Calculated properties

Zr$_4$NbCN$_4$ in R3m, (0001) biaxial strain, ε = +3.6%
functional: PET-MAD-S 1.6 (machine-learned potential)
volume: 12.6 Å³/atom